With GW (G₀W₀@r2SCAN), we obtain for YBO2S (Cmc21) a theoretical bandgap energy of 5.12 eV.
With MS-PBEl, we obtain for ZnCdAs2O7 (Cc) a theoretical bandgap energy of 2.32 eV.
Calculations on ordered Ga0.25Al0.75As (P-43m) (-3% biaxial strain in the (001) plane) with HSE06 yield a theoretical bandgap energy of 1.86 eV. When unstrained Ga0.25Al0.75As (alloy, F-43m) is measured, the band gap is 2.0 eV (300 K, indirect, Schottky barrier photoresponse).
Calculations on PbCdS2 (R-3m) with HSE06 yield a theoretical bandgap energy of 1.53 eV.
Calculations on Cu2O (Cmcm) with BEEF-vdW yield a theoretical bandgap energy of 0.49 eV. In the lab, Cu2O (Pn-3m) shows a band gap of 2.17 eV (yellow series).
With HSE06, we obtain for RuNiP (P-62m) a theoretical bandgap energy of 0.00 eV.
Calculations on HfZrAu2Al2 (Amm2) with r²SCAN yield a theoretical bandgap energy of 0.00 eV.
Calculations on Ge3STe5 (P3m1) with r2SCAN+rVV10 yield a theoretical bandgap energy of 0.00 eV.
With r2SCAN+SOC, we obtain for BaAgSn (P4/nmm) a theoretical bandgap energy of 0.00 eV.
Calculations on ordered Pd2Ge0.5Si0.5 (P4/mmm) with PBEsol+SOC yield a theoretical bandgap energy of 0.00 eV.
With HSE06, we obtain for NaLi2Sb (R3m) (on the lattice of NaLi2As) a theoretical bandgap energy of 0.72 eV.
With HSE06, we obtain for ZnHOF (Pmn21) a theoretical bandgap energy of 4.86 eV. Measurements on ZnHOF (Pna21) find an optical gap of 3.6 eV (298 K, direct transition assumed in Tauc analysis, UV-Vis Tauc plot).